DFT results

the reaction Ru(cyclo[C(CH(CH2)(CH3))CHCHC(CH3)CHCH])(chd)* → Ru(chd)* + cyclo[C(CH(CH2)(CH3))CHCHC(CH3)CHCH]* on Ru(10-15) (chd: 1,3-cyclohexadiene) was studied in RPBE//rev-vdW-DF2 (remark: the barrier may be too low, as DFT didn't follow the whole path), where its transition-state energy relative to the adsorbed reactant equals 0.09 eV.

CCHC* decomposition to CHC* and C* over Si/Ti-terminated TiSi2(131) (C54 phase, a < b < c) was studied in r2SCAN+rVV10//rev-vdW-DF2 (remark: the same calculation in rev-vdW-DF2 missed its lab check; the barrier may be too low, as DFT didn't follow the whole path), where its transition-state energy relative to the adsorbed reactant equals 1.52 eV.

Within r2SCAN+rVV10//rev-vdW-DF2, C2H5* dissociation to CH3CH* + H* at the (110) surface of molybdenum (remark: the same calculation in rev-vdW-DF2 missed its lab check) is found to have a transition-state energy relative to the adsorbed reactant of 0.63 eV.

I loss from SiH2I2* to give SiH2I* and I* on the Si-terminated (111) facet of CoSi2 already carrying 16.1 Si adatoms per nm² (1.12 nm² cell) was studied in RPBE//rev-vdW-DF2 (remark: the reactant is unbound in this method, so this means little), where its transition-state energy relative to the adsorbed reactant equals 0.52 eV.

Within optB88-vdW//rev-vdW-DF2, the fragmentation of adsorbed CHNH into CH and NH adspecies on Al-terminated Al3Ti(110) (remark: the same calculation in rev-vdW-DF2 missed its lab check) is found to have a transition-state energy relative to the adsorbed reactant of 0.52 eV.

SiH3Br* dissociation to SiH2Br* + H* over Si-terminated TiSi(210) (lattice constants b < c < a) was studied in optB88-vdW//rev-vdW-DF2 (remark: the same calculation in rev-vdW-DF2 missed its lab check; it probably has a faster way to split), where its transition-state energy relative to the adsorbed reactant equals 0.19 eV and its apparent activation barrier, referenced to the gas-phase reactant equals -1.31 eV.

Within r2SCAN+rVV10//rev-vdW-DF2, CH3N* → CH3* + N* on Al/Sc-terminated Al3Sc(111) (remark: the same calculation in rev-vdW-DF2 missed its lab check) is found to have a transition-state energy relative to the adsorbed reactant of 2.11 eV.

Within RPBE//rev-vdW-DF2, the reaction SiH3I* → SiH2I* + H* on Si-terminated ZrSi2(021) (axes c < a < b) is found to have a transition-state energy relative to the adsorbed reactant of 0.39 eV and an apparent activation barrier, referenced to the gas-phase reactant of 0.47 eV.

Rh(CH2CHCHCH2)* dissociation to Rh(CH2CHCCH2)* + H* at the (111) surface of rhodium was studied in optB88-vdW//rev-vdW-DF2 (remark: the same calculation in rev-vdW-DF2 missed its lab check), where its transition-state energy relative to the adsorbed reactant equals 0.69 eV.

H loss from cyclo[C(CH2CH3)CH2CH2CH2CH2]* to the surface, giving cyclo[C(CH2CH3)CH2CH2CH2CH]* + H*, on Ir(111) was studied in optB88-vdW//rev-vdW-DF2 (remark: the same calculation in rev-vdW-DF2 missed its lab check), where its transition-state energy relative to the adsorbed reactant equals 0.42 eV.

SiFI_ad → SiI_ad + F_ad on RhSi(011) (MnP-type, Si-terminated, axes b < a < c) was studied in optB88-vdW//rev-vdW-DF2 (remark: the same calculation in rev-vdW-DF2 missed its lab check), where its transition-state energy relative to the adsorbed reactant equals 0.52 eV.

CH3CH2CH2C* → CH3CH2CHC* + H* on N/Ti-terminated TiN(100) was studied in RPBE//rev-vdW-DF2, where its transition-state energy relative to the adsorbed reactant equals 1.02 eV.